Simulation summary

Crystal & Space group & Case & Theory & Result \\
\hline
GePb$_{2}$Te$_{3}$ & P$\bar{3}$m1 & - & PET-OMAD-S (machine-learned potential) & wavenumber of the lowest-lying optical phonon at the Brillouin zone centre (negative if imaginary) 28.84 cm-1 \\
AgCuLaSc & F$\bar{4}$3m & - & PET-OMat-S (machine-learned potential) & wavenumber of the lowest-lying optical phonon at the Brillouin zone centre (negative if imaginary) 55.59 cm-1 \\
AlNi$_{4}$PZn & P4/mmm & - & PBEsol & wavenumber of the lowest-lying optical phonon at the Brillouin zone centre (negative if imaginary) 141.0 cm-1; phonon resistivity ρ$_{ph}$ perpendicular to c at T = 300 K 21.81 uOhm cm; e-ph resistivity at 300 K (I ∥ c) 11.77 uOhm cm; electron-phonon coupling parameter 0.400; mean free path of electrons at 300 K 7.276 nm \\
monoclinic Ba$_{2}$BiO$_{6}$Ta & - & uniaxially strained by -1% along [001] & r2SCAN & wavenumber of the lowest-lying optical phonon at the Brillouin zone centre (negative if imaginary) 48.55 cm-1; average electronic part of the relative permittivity 5.130; n$_{∞}$ (orientational average) 2.265 \\
C$_{4}$Mo$_{2}$SiZr & P3m1 & - & PET-OMat-S (machine-learned potential) & wavenumber of the lowest-lying optical phonon at the Brillouin zone centre (negative if imaginary) 88.67 cm-1 \\
GaLiS$_{2}$ & I$\bar{4}$2d & - & r2SCAN & wavenumber of the lowest-lying optical phonon at the Brillouin zone centre (negative if imaginary) 122.3 cm-1; average electronic part of the relative permittivity 4.569; n$_{∞}$ (orientational average) 2.138; birefringence Δn (n$_{e}$ − n$_{o}$) 0.063 \\
Cl & R$\bar{3}$m & - & HSE06+D3 & wavenumber of the lowest-lying optical phonon at the Brillouin zone centre (negative if imaginary) 32.61 cm-1 \\
Ru2Si & P-62m & on the lattice of Co2Si & PBEsol & wavenumber of the lowest-lying optical phonon at the Brillouin zone centre (negative if imaginary) 154.5 cm-1 \\
FeINaO$_{6}$ & P312 & - & r2SCAN & wavenumber of the lowest-lying optical phonon at the Brillouin zone centre (negative if imaginary) 155.1 cm-1 \\
ordered InAs$_{0.25}$Sb$_{0.75}$ & Pmm2 & - & PET-OMat-S (machine-learned potential) & wavenumber of the lowest-lying optical phonon at the Brillouin zone centre (negative if imaginary) 30.58 cm-1 \\
Br$_{6}$CuHfLi & R3 & - & rVV10 & wavenumber of the lowest-lying optical phonon at the Brillouin zone centre (negative if imaginary) 48.10 cm-1 \\
C15 Cr$_{2}$Ti & - & -1.5% (001) biaxial strain & HSE06 & wavenumber of the lowest-lying optical phonon at the Brillouin zone centre (negative if imaginary) 241.1 cm-1 \\
Co$_{2}$PdPt & P4/mmm & - & PBEsol & wavenumber of the lowest-lying optical phonon at the Brillouin zone centre (negative if imaginary) 119.0 cm-1 \\
ε-NTi$_{2}$ & - & uniaxially strained by -0.75% along [110] & GFN1-xTB (tight binding) & wavenumber of the lowest-lying optical phonon at the Brillouin zone centre (negative if imaginary) -140.8 cm-1 \\
AuCu$_{2}$La & P4/mmm & at the lattice parameters of LaPd$_{2}$Au & HSE06 & wavenumber of the lowest-lying optical phonon at the Brillouin zone centre (negative if imaginary) -88.59 cm-1 \\
CdMgS$_{4}$Zn$_{2}$ & R3m & - & r2SCAN & wavenumber of the lowest-lying optical phonon at the Brillouin zone centre (negative if imaginary) 41.59 cm-1; average electronic part of the relative permittivity 5.002; n$_{∞}$ (orientational average) 2.236; birefringence Δn (n$_{e}$ − n$_{o}$) -0.002 \\